| Formula | System | Functional | Remark | O K-edge absorption onset shift relative to the same atom without the defect [eV] | O K-edge absorption centroid shift relative to the same atom without the defect [eV] |
|---|---|---|---|---|---|
| a-InGaZnO$_4$ cooled at a rate of 3 × 10¹² K/s | O atom (neighbours Ga at 1.82 Å (which has 4 O), Zn at 2.04 Å (4 O), In at 2.15 Å (5 O); 4.0 Å from the defect) at an O vacancy (charge 0; the missing O was bonded to 2 In and 1 Zn; nearest metals Zn at 1.6 Å, In at 1.9 Å, In at 1.9 Å, Ga at 3.3 Å and Zn at 3.6 Å) | LAK with a full core hole on r2SCAN geometries | such values missed their lab check; a learned potential made the glass | -0.23 | -0.05 |